Calculated properties

transition-state theory on rev-vdW-DF2//r²SCAN+rVV10 predicts that the reaction MoO2Cl2 → MoO2Cl* + Cl* at a full inhibitor layer of aniline (bound by aniline → C6H6N* + H*; 1.7 per nm²) on unpassivated a-HfO2 slab without adsorbates (A = 1.19 nm², P = 10 Pa) (remark: not checked against measurements; from a constrained structure, not a true saddle; in the adsorbed product the ligand only bridges to the surface; no saddle was found; one patch of a glass that a learned potential made; the product can fall back, so it assumes a further step that takes 1 s; with estimated vibrations) has a common logarithm of the net per-site reaction rate in s⁻¹ at 250 °C, competition from other reactions ignored of -5.7, a common logarithm of the net per-site reaction rate in s⁻¹ at 400 °C, competition from other reactions ignored of -7.4 and a common logarithm of the net per-site reaction rate in s⁻¹ at 550 °C, competition from other reactions ignored of -8.4.
transition-state theory on optB88-vdW//r²SCAN+rVV10 predicts that the reaction Ru(tmm)(CO)3 → RuC7H6O3* (in which the surface's O-H bond parts; Ru(tmm)(CO)3 = tricarbonyl(trimethylenemethane)ruthenium) at a full inhibitor layer of (dimethylamino)trimethylsilane (bound by SiMe3(NMe2) + H* → SiC3H9* + C2H7N; 2.8 per nm²) on hydroxylated wurtzite ZnO(0001), with 5.6 bridging OH per nm² (1.44 nm² cell, gas at 10 Pa) (remark: not checked against measurements; the polar slab has an unscreened field; with estimated vibrations) has an Arrhenius E_a of the reaction from the adsorbed state at 250 °C of 1.84 eV, a log10 of the first-order rate constant for reaction of the adsorbed species, in s⁻¹, at 250 °C of -4.7, a log10 of the reverse rate constant in s⁻¹ at 250 °C of 12.3 and a log10 of forward reaction events per site per second at 250 °C, disregarding the reverse reaction of -14.3.
r²SCAN+rVV10 gives the reaction Hf(MeCp)2Me2 → C14H19Hf* + H* (by C-H scission; Hf(MeCp)2Me2 = dimethylbis(methylcyclopentadienyl)hafnium) at a full inhibitor layer of acetic acid (bound by AcOH → C2H3O2* + ½ H2; 7.4 per nm²), less one molecule per cell, on W (110), bare (surface cell area 1.48 nm²) (remark: not checked against measurements; a product has no bond to the surface, and might desorb) a reaction energy to the adsorbed products, relative to the separated reactants of 0.70 eV.
transition-state theory on rev-vdW-DF2//r²SCAN+rVV10 gives the reaction MoCl5 → MoCl5* (in which the surface's Si-Si bond parts) on Si(100)-(2×1), with one NH2 and one H on each dimer, and every NH2 on the same side of the row (1.18 nm² cell, gas at 10 Pa) (remark: this method missed its lab check on sticking probabilities; includes a rearrangement of the surface; other bonds change too; the adsorbed molecule has a nearly broken bond; the product can fall back, so it assumes a further step that takes 1 s; with estimated vibrations) a common logarithm of the net per-site reaction rate in s⁻¹ at 150 °C, competition from other reactions ignored of -7.9, a common logarithm of the net per-site reaction rate in s⁻¹ at 250 °C, competition from other reactions ignored of -6.6, a common logarithm of the net per-site reaction rate in s⁻¹ at 350 °C, competition from other reactions ignored of -7.1 and a common logarithm of the net per-site reaction rate in s⁻¹ at 450 °C, competition from other reactions ignored of -8.1.
transition-state theory on optB88-vdW//r²SCAN+rVV10 predicts that dicarbonyl(cyclopentadienyl)(ethyl)ruthenium adsorbed on a full inhibitor layer of bis(dimethylamino)dimethylsilane (bound by SiMe2(NMe2)2 → SiC4H12N* + C2H6N*; 1.1 per nm²) on clean (100) surface of TiN (surface cell area 1.78 nm²) (remark: not checked against measurements; its electronic state is in doubt; with estimated vibrations) has an activation energy for molecular desorption from the Arrhenius equation at 250 °C of 0.98 eV, a decadic logarithm of the molecular desorption rate constant in s⁻¹ at 150 °C of 7.3, a decadic logarithm of the molecular desorption rate constant in s⁻¹ at 250 °C of 9.6 and a decadic logarithm of the molecular desorption rate constant in s⁻¹ at 350 °C of 11.1.
RPBE//r²SCAN+rVV10 gives RuO4 adsorbed on Ru (10-10), bare (surface cell area 0.92 nm²) (remark: not checked against measurements; a bond of the adsorbed molecule is much longer than in the gas; its electronic state is in doubt; r2SCAN+rVV10's magnetism here may be an artefact) an adsorption energy of the intact molecule, negative when bound of -5.18 eV.
rev-vdW-DF2//r²SCAN+rVV10 predicts that the reaction [C4H9O3P]H* + HfCl4 → [C4H9O3P]HfCl3* + HCl at a full inhibitor layer of butylphosphonic acid (bound by BuPO3H2 → PC4H10O3* + H*; 2.8 per nm²) on w-CoO(0001) with a bridging OH density of 5.7 × 10¹⁴ cm⁻² (Co native oxide model) (surface cell area 1.40 nm²) (remark: not checked against measurements; a chelated product may be lower; this method nearly closes the oxide's gap) has a reaction energy to the adsorbed products, relative to the separated reactants of -1.39 eV and a reaction energy between isolated reactants and isolated products of -0.94 eV.
transition-state theory on HSE06-D3(BJ)//r²SCAN+rVV10 gives Mo(CO)6 adsorbed on α-cristobalite SiO2(101) surface with 4.9 NH2 groups per nm² (A = 1.63 nm², P = 10 Pa) (remark: not checked against measurements; the slab has a lower form; the surface is metastable, as it has a lower form) a base-10 logarithm of the equilibrium fractional coverage of the intact adsorbate at 250 °C, without reactions of -8.1.
transition-state theory on rev-vdW-DF2//r²SCAN+rVV10 predicts that TiI4 adsorbed on a full inhibitor layer of butanethiol (bound by BuSH → C4H9S* + ½ H2; 6.1 per nm²) on Cu (111), bare (A = 1.48 nm², P = 10 Pa) (remark: not checked against measurements; with estimated vibrations) has a base-10 logarithm of the equilibrium fractional coverage of the intact adsorbate at 400 °C, without reactions of -10.3.
rev-vdW-DF2//r²SCAN+rVV10 gives the reaction Hf(NEtMe)4 → Hf(NEtMe)3* + NEtMe* (Hf(NEtMe)4 = tetrakis(ethylmethylamido)hafnium) on Mo(110) with a (2×1) overlayer of 0.5 ML O in threefold hollow sites (surface cell area 1.12 nm²) (remark: not checked against measurements) a reaction energy to the adsorbed products, relative to the separated reactants of -2.29 eV.
optB88-vdW//r²SCAN+rVV10 predicts that the reaction MoO2Cl2 → MoO2Cl* + Cl* on Co(0001) surface with a full monolayer of hydrogen adsorbed at fcc sites (surface cell area 0.84 nm²) (remark: not checked against measurements) has a reaction energy to the adsorbed products, relative to the separated reactants of 0.85 eV.
r²SCAN+rVV10 gives tricarbonyl(trimethylenemethane)ruthenium adsorbed on a full inhibitor layer of 3-hexyne (bound by hexyne → C6H9* + ½ H2; 3.0 per nm²) on Pt (111), bare (surface cell area 1.67 nm²) (remark: not checked against measurements) an adsorption energy of the intact molecule, negative when bound of -0.65 eV.
r²SCAN+rVV10 predicts that the reaction Ru(C6H6)(chd·H)* + H2 → RuH(C6H6)(chd·H)* + H* (with that H on an atom that held the fragment) on O-Ru(C6H6)(chd·H)*-modified a-TiO2 (4.1 OH per square nanometre), the chemisorbed product of O-H* + Ru(C6H6)(chd) → O-Ru(C6H6)(chd·H)* (surface cell area 1.46 nm²) (remark: one patch of a glass that a learned potential made) has a H–O separation at the saddle point for the bond that forms of 2.00 Å, a Ru–H separation at the saddle point for the bond that forms of 2.36 Å, a H-H distance at the transition state, for a bond that the reaction breaks of 0.76 Å and a lower bound for the imaginary normal-mode frequency of the first-order saddle point of 301 1/cm.
r²SCAN+rVV10 gives the reaction HfCl4 → HfCl3* + Cl* at a full inhibitor layer of aniline (bound by aniline → aniline*; 0.9 per nm²) on amorphous Al2O3 with 7.2 F per nm² (1.11 nm² cell) (remark: not checked against measurements; one patch of a glass that a learned potential made; the slab has a lower form) a ΔE‡ relative to the separated reactants of -1.21 eV, an activation energy from the adsorbed state of 0.23 eV and an E_TS(inhibited) − E_TS(uninhibited), each at its best site of 0.20 eV.
transition-state theory on optB88-vdW//r²SCAN+rVV10 gives H2 adsorbed on amorphous MoO3 with 4.1 OH per nm² (a model of molybdenum's native oxide), carrying the product of O-H* + Ru(EtCp)(dmpd) → O-Ru(EtCp)* + Hdmpd (1.46 nm² cell) (remark: not checked against measurements; one patch of a glass that a learned potential made; the precursor's own reaction is doubtful) an activation energy for molecular desorption from the Arrhenius equation at 250 °C of 0.05 eV, a decadic logarithm of the molecular desorption rate constant in s⁻¹ at 150 °C of 11.9, a decadic logarithm of the molecular desorption rate constant in s⁻¹ at 250 °C of 12.0, a decadic logarithm of the molecular desorption rate constant in s⁻¹ at 350 °C of 12.1 and a decadic logarithm of the molecular desorption rate constant in s⁻¹ at 450 °C of 12.1.
optB88-vdW//r²SCAN+rVV10 predicts that the reaction C4H12NSi* → CH3* + C3H9NSi* at a full inhibitor layer of bis(dimethylamino)dimethylsilane (bound by SiMe2(NMe2)2 → SiC4H12N* + C2H6N*; 1.3 per nm²) on uncovered cubic TaN(100) in a distorted form (surface cell area 1.54 nm²) (remark: r2SCAN+rVV10 missed its lab check on layers' densities and losses; a structure isn't fully relaxed; its electronic state is in doubt; the ideal slab's distortion is peculiar to this cell; the products may lie far above their lowest places) has a ΔE_rxn to the adsorbed products of 0.48 eV.